DFT results

a Na7Li(108) slab (P4/nmm) was studied in r2SCAN meta-GGA (remark: perhaps lowered by a distortion), where its surface energy σ equals 0.25 J m-2.
Within r2SCAN meta-GGA, the (010) surface of Pb2Si2O7 (C2) (remark: may be polar) is found to have a surface energy σ of 0.76 J m-2.
an alpha-Hg(20-25) slab was studied in r2SCAN+rVV10, where its surface energy σ equals 0.52 J m-2.
Within r2SCAN meta-GGA, a ZnSc4Hf(AsO4)6(100) slab (Imm2) is found to have a surface energy σ of 0.70 J m-2.